First-principles data

Formula, Case, Method, Remark, Result
interstitial B in the Σ5 (310)[001] symmetric tilt GB of CaF2-structured NiSi₂, one solute atom per 0.92 nm², r2SCAN, not checked against measurements; on the faces it's nearly two separate defects; the fracture surfaces are metastable; the cut leaves faces that lie above the crystal's plain ones, "ΔW_sep per solute atom (Rice-Wang), as-cleaved solute site, negative for embrittlement 0.16 eV; ΔW_sep (solute at its as-cleaved surface site) 0.03 J m⁻²; ΔE_FS, interstitial solute from bulk NiSi₂ to the cleaved surface, solute not relocated after cleavage (negative if bound) -3.22 eV"
Cu(111)/Si-terminated 3C-SiC(111) coincidence interface containing F, "one solute atom per 0.72 nm², matched at 13:9 surface cells, rotated by 13.9°, SiC strained by -1.4% and -1.4%", r2SCAN, "this method missed its lab check; an idealized interface, with no sites tried inside the SiC; the conductor would break within itself first; includes a transfer of charge that parted faces wouldn't have", "change in ideal work of separation per segregant atom, Rice-Wang thermodynamic model, segregant on the SiC fracture surface (negative if embrittling) -2.59 eV; solute-induced change in the work of separation per unit area, with the solute left on the SiC fracture surface -0.58 J m⁻²"
Mg at the (21-31) twin boundary in hcp Ru, one solute atom per 0.93 nm², RPBE, only its sign in r2SCAN was checked against measurements, "Δ(2γ_int) per solute atom in the Rice-Wang model, solute at its most stable site on either fracture surface (negative = embrittling) -1.41 eV"
B_i at the tetragonal WSi₂(110)/Ta-terminated WC-type TaN(0001) coincidence-lattice interface, "one solute atom per 0.71 nm², matched at 4:9 surface cells, rotated by 0.2°, TaN strained by 3.1% and 2.3%", RPBE, "the same calculation in r2SCAN missed its lab check; an idealized interface, with no sites tried inside the TaN; the conductor would break within itself first", "change in ideal work of separation per segregant atom, Rice-Wang thermodynamic model, segregant on the TaN fracture surface (negative if embrittling) -0.62 eV"
Al substituting for Ti at the Σ3 (112)[1-10] symmetric tilt grain boundary in rock-salt TiN, one solute atom per 0.88 nm², PBEsol, not checked against measurements, "Δ(2γ_int) per solute atom in the Rice-Wang model, solute at its most stable site on either fracture surface (negative = embrittling) -0.13 eV"
"Cu in place of Sc at the Al₃Sc(111) / TaN(0001) (WC-type, Ta-terminated) coincidence interface", "one solute atom per 0.87 nm², matched at 1:4 surface cells, rotated by 0°, TaN strained by -1.6% and -1.6%", PBEsol, "the same calculation in r2SCAN missed its lab check; an idealized interface, with no sites tried inside the TaN; the conductor would break within itself first", "change in ideal work of separation per segregant atom, Rice-Wang thermodynamic model, segregant on the TaN fracture surface (negative if embrittling) 0.64 eV"
carbon interstitial at the coincident-site interface joining B20 CoSi(001) to the N-terminated TiN(111) face, "one solute atom per 1.15 nm², matched at 6:15 surface cells, rotated by 0°, TiN strained by 1.5% and -2.4%", RPBE, "the same calculation in r2SCAN missed its lab check; an idealized interface, with no sites tried inside the TiN; the host has moments that may be an artifact; the interface was relaxed in a higher electronic state", "change in ideal work of separation per segregant atom, Rice-Wang thermodynamic model, segregant on the TiN fracture surface (negative if embrittling) 0.09 eV"
interstitial N at the coincidence interface of tetragonal MoSi2(110) with N-terminated WC-type TaN(0001), "one solute atom per 0.71 nm², matched at 4:9 surface cells, rotated by 0.1°, TaN strained by 2.8% and 2.5%", r2SCAN, "this method missed its lab check; an idealized interface, with no sites tried inside the TaN; the fracture surfaces are metastable; the host has moments that may be an artifact", "change in ideal work of separation per segregant atom, Rice-Wang thermodynamic model, segregant on the MoSi₂ fracture surface (negative if embrittling) -1.44 eV; solute-induced change in the work of separation per unit area, with the solute left on the MoSi₂ fracture surface -0.33 J m⁻²"